With DFT (r2SCAN), we obtain for ordered In₀.₇₅Al₀.₂₅As (R3m, #160) a lattice constant a of 4.242 Å and a lattice constant c of 83.20 Å.